Formula  System  Method  Remark  Shortest N–C bond [Å]  N-C bond length (max) [Å]  Internuclear distance of the nitrogen-zirconium bond [Å]  Distance from adsorbate N to the bonded surface Ti atom [Å]  Perpendicular height above the outermost heavy atom of the adsorbate-free substrate [Å]
OH-terminated anatase TiO₂(001) (4.7 terminal OH nm⁻²)  N atom (in C6H18N3Zr; bonded to 2 C and Zr, and to Ti of the surface; one of 2 alike) of the adsorbed product of the step O-H* + Zr(NMe2)4 → O-Zr(NMe2)3* + HNMe2, coverage 0.78 per nm²  r2SCAN+rVV10  the real surface's full reconstruction is left out; the product may have lower forms  1.46  1.48  2.36  2.11  0.6